Simulation summary

Formula & Space group & Theory & Result & expt. \\
\hline
AgBiFe$_{2}$O$_{6}$(O$_{2}$) & P1, triclinic & r²SCAN & saturation magnetisation μ_0M_s 0.15 T & - \\
Co$_{3}$CrO$_{8}$ & C2/m, monoclinic & r²SCAN+U+rVV10 & saturation magnetisation μ_0M_s 0.29 T & - \\
NaUBr4 & C2/m & r²SCAN+rVV10 & saturation magnetisation μ_0M_s 0.17 T & - \\
Ge$_{2}$VI$_{6}$ & C2/m, monoclinic & r²SCAN+U+rVV10 & saturation magnetisation μ_0M_s 0.11 T & - \\
monoclinic perovskite BiMnO$_{3}$ & C2/c, monoclinic & r²SCAN & saturation magnetisation μ_0M_s 0.76 T; spin polarization ratio at the Fermi level 100 % & saturation moment per atom 0.72 μB (monoclinic perovskite) \\
Ni & Fm-3m & r²SCAN & saturation magnetisation μ_0M_s 0.82 T; spin polarization ratio at the Fermi level -76 % & saturation magnetisation 0.6 T (polycrystal) \\
LaCo4Zn & P-6m2 & r²SCAN & saturation magnetisation μ_0M_s 0.71 T; spin polarization ratio at the Fermi level -59 % & - \\
Fe$_{7}$Zn & I4/mmm, tetragonal & r²SCAN & saturation magnetisation μ_0M_s 2.23 T; spin polarization ratio at the Fermi level -59 % & - \\
AlVF6 & R-3 & r²SCAN+U & saturation magnetisation μ_0M_s 0.25 T & - \\
HfVS$_{4}$ & C2/m, monoclinic & r²SCAN+rVV10 & saturation magnetisation μ_0M_s 0.097 T; spin polarization ratio at the Fermi level 97 % & - \\